First-principles data

| Compound | Symmetry | Functional | Remark | DOS within ~0.4 eV of EF [states/eV per atom] |
|---|---|---|---|---|
| Ge3Ga2Te6 | R3m | DFT (LDA) | - | 0.317 |
| rhombohedral Sb | - | PBE+D3(BJ) | doubtful | 0.183 |